## initially unpassivated palladium (111) surface with fluorine adsorbed to an areal density of 7.6 atoms/nm², A = 0.79 nm² per surface cell
r2SCAN+rVV10 results
remark: a rebuilt layer, which a real surface needn't reach; from a provisional projection; its electronic state is in doubt; r2SCAN+rVV10's magnetism here may be an artefact
mean ICOHP before the modification step for the back bonds to palladium that remain intact, at a lifted surface palladium atom bonded to 4 of the added fluorine atoms: -0.96 eV
ICOHP averaged over the remaining back bonds to Pd after the modification step, for a lifted surface Pd bonded to 4 of the added F atoms: -0.20 eV